Computed values

DFT (r2SCAN) gives Mn4RhS8 (C2/m) (at 300 K) a 50% thermal conductivity accumulation frequency at 100 nm grain size of 70 1/cm and a 90% thermal conductivity accumulation frequency at 100 nm grain size of 143 1/cm.
DFT (r2SCAN) predicts that Ca₂Se₃O₈ (P1̄) (T = 300 K) has a 50% thermal conductivity accumulation frequency at 100 nm grain size of 44 1/cm and a 90% thermal conductivity accumulation frequency at 100 nm grain size of 198 1/cm.